Calculated properties

V_O–Cl pair near the orthorhombic Hf0.5Zr0.5O2(100)/amorphous Al2O3 heterointerface, 0.0 Å into the amorphous Al2O3 from interface 1
functional: HISS
remark: one site in one model; the same calculation in HSE06 missed its lab check
Fermi energy, from the orthorhombic Hf0.5Zr0.5O2 VBM, at which charge states +2 and +1 are equally stable: 1.99 eV
Fermi energy, from the orthorhombic Hf0.5Zr0.5O2 VBM, at which charge states +1 and -1 are equally stable: 5.97 eV
Fermi energy, from the orthorhombic Hf0.5Zr0.5O2 VBM, at which charge states -1 and -2 are equally stable: 6.20 eV

O vacancy with 2 N in place of 2 O beside it near the interface of orthorhombic Hf0.5Zr0.5O2(100) on amorphous SiO2, 0.3 Å into the orthorhombic Hf0.5Zr0.5O2 from interface 1
functional: HSE06
remark: one site in one model; one charge is only metastable; the defect moves or rebonds away from this site; includes a wider rearrangement of the stack; this method missed its lab check
Fermi energy, from the orthorhombic Hf0.5Zr0.5O2 VBM, at which charge states 0 and -1 are equally stable: 6.81 eV